We ran r2SCAN+U shifted to the HSE06 gap on CuFeCrO4 [No. 91] and found that its zero-frequency electronic refractive index is 2.14, its ion-clamped dielectric constant is 4.58, its optical constant n at 589 nm is 2.20, its long-wavelength birefringence is 0.110, its optical birefringence at 589 nm is 0.120 and its Abbe coefficient is 25. We ran r2SCAN shifted to the HSE06 gap on K2Ge(IO3)6 [No. 148] and found that its zero-frequency electronic refractive index is 2.00, its ion-clamped dielectric constant is 4.02, its optical constant n at 589 nm is 2.06, its long-wavelength birefringence is 0.066, its optical birefringence at 589 nm is 0.070 and its Abbe coefficient is 25.